compound & space group & case & method & result \\
\hline
Li2ThAs2 & P-3m1 & (0001) surface plane & r²SCAN+rVV10 & surface energy γ 0.5 J m-2 \\
BiGaO3 & R3c & - & DFT (PBEsol) & V/N 12 A^3/atom \\